Simulation summary

TiSnPtSe6 (space group P3m1) (+2.4% biaxial strain in the (0001) plane) was studied in HSE06+D3(BJ), where its mean atomic volume equals 22.2 Å3/atom.